First-principles data

Formula	Symmetry	Method	Median optical transition energy E_med [eV]
tetragonal HfZr2TiSi4O16	P-4m2	HSEsol	10.89
triclinic Ir3RhP8	P1	GW (G0W0 from r2SCAN)	4.846
triclinic Co3RhAs4P4	P1	optPBE-vdW	2.676
Se2Te	C2	rev-vdW-DF2	1.648